1. InGaZnO₄ (indium gallium zinc oxide) [P2/m], complex formed by antisite zinc on the gallium sublattice and aluminum at the gallium position, ordered rows of gallium and zinc, defect charge -1: r²SCAN atoms-in-molecules (AIM) charge of one oxygen atom 1.2 Å from the defect's center -1.38 e, atoms-in-molecules (AIM) charge of one oxygen atom 1.4 Å from the defect's center -1.45 e, atoms-in-molecules (AIM) charge of one zinc atom 1.5 Å from the defect's center 1.32 e, mean Bader charge on the 2 O atoms in the lower-valued of 2 groups at 2.7 Å from the defect centre -1.43 e, average Bader charge of 2 O atoms 2.7 Å from the defect center (higher-valued of 2 types at that distance) -1.30 e, mean Bader charge on 4 Zn atoms at 2.8 Å from the defect centre 1.33 e
2. proton dissociation step [In(C₂H₄NO₂)(H₂O)₄]^2+ <=> [In(C₂H₄NO₂)(OH)(H₂O)₃]^+ + H^+ in water, ligand, in any protonation state: glycinate: r²SCAN-D4/SMD//B3LYP-D4 with 12 explicit outer waters (remark: the same calculation in ωB97M-V/SMD missed its lab check; the method's mean absolute error on like measurements is 2.6 log units) −log K_a at 25 °C 1.4
3. B-doped wurtzite GaN with B on 2.08% of cation sites, stress-free, Ga₄₇BN₄₈ SQS supercell, one configuration, monodomain: LDA (remark: not checked against measurements) e33 0.79 C/m2, e31 -0.46 C/m2, e15 -0.31 C/m2, substrate-clamped piezoelectric coefficient (e31,f) -0.65 C/m2
4. CCHCHCHCC* → CCHCHCHC* + C* on Rh(111): harmonic transition-state theory on rev-vdW-DF2 (remark: this method missed its lab check on barriers) 200 °C forward rate constant, log10(k/s⁻¹) 4.7, 300 °C forward rate constant, log10(k/s⁻¹) 6.1, 400 °C forward rate constant, log10(k/s⁻¹) 7.1, log10 of the backward rate constant in site⁻¹ s⁻¹ at 300 °C and unit coverages 2.0